When a Ga substitutional on Al (Ga_Al) in ordered In0.25Al0.75P (P-43m) (atomically ordered alloy) is calculated with r2SCAN with HSE06 band edges, the only stable charge state is 0.00 e.
We ran HSE on a Ge substitutional on Pb (Ge_Pb) in galena (lead monosulfide) (remark: this method missed its lab check) and found that its only stable charge state is 0.00 e.
We ran HSE on a Co substitutional on Zn (Co_Zn) in ordered Mg0.25Zn0.75Se (P-43m) (atomically ordered alloy) (remark: this method missed its lab check) and found that its only stable charge state is 0.00 e.
We ran HSE on a Gd substitutional on In (Gd_In) in ordered In0.5Al0.5P (P-4m2) and found that its only stable charge state is 0.00 e.